Calculated properties

| formula | symmetry | functional | remark | result | expt. |
|---|---|---|---|---|---|
| bismuthinite (Bi2S3) | Pnma | HSE06 | - | computed least direct gap 2.00 eV | Bi2S3 (Pnma): smallest direct gap 1.7 eV (electrodeposited film) |
| CuIn3(10-2) surface | P21/m | r2SCAN | - | work function 3.99 eV | - |
| InSb2S4I | C2/m | r2SCAN | - | bulk modulus 27 GPa | - |
| ordered MgSn0.5Ge0.5Sb0.0625P1.9375(110) surface | P1 | r2SCAN | may be polar | surface energy 0.86 J/m² | - |
| Be16InGe15As32 | P-4 | r2SCANh | - | computed band gap 0.00 eV | - |
| CoCu3Ga6 | P3m1 | r2SCAN | - | density 7.73 g/cm³; energy above competing phases 19 meV/atom; cohesive energy 3.47 eV/atom; states at Fermi level 0.22 per eV per atom | - |
| Y4PbS2(012) surface | Cmcm | r2SCAN | - | surface energy 0.99 J/m² | - |
| RbAg4Cd8 | I4/mmm | r2SCAN | - | formation energy -0.04 eV per atom | - |